First-principles data

CH3OH on a ScSi(010) surface terminated by both Sc and Si atoms (indexed with c < a < b) by rev-vdW-DF2 (remark: the program warned about an electronic state) -> shortest O–Sc bond length between adsorbate and surface 2.25 Å, internal C-H bond length of the adsorbate 1.10 Å, internal C-O bond length of the adsorbate 1.44 Å, internal O-H bond length of the adsorbate 0.99 Å